DFT results

Q: What does RPBE on rescaled r2SCAN geometries give for the Ti-H pair (Ti on Al's site and interstitial H) in Al in Fm-3m, No. 225 (108-site supercell, 3.42 Å apart, sharing 2 host neighbours, H beside 4 Al) (remark: not checked against measurements; takes r2SCAN's k-mesh correction, which is too large for this functional; may not be converged with the k-mesh)?
A: The Eb (positive if bound) is 0.017 eV.